We ran PBEsol ΔSCF on r²SCAN+rVV10 geometries on a surface Zr atom (bonded to 6 O, and to O of the adsorbate; 1.1 Å below the adsorbate-free surface's top heavy atom) beside intact adsorbed N2O on pristine monoclinic ZrO₂(-111) (coverage 0.75 per nm²) (remark: its lab check passed, but had no case like this; its calibration, in a metal, may not carry over; less sure for a transition metal in a compound) and found that its binding energy E_b of the zirconium 3d5/2 level with respect to the vacuum level of the surface without adsorbates (calibrated to one measured line) is 186.63 eV.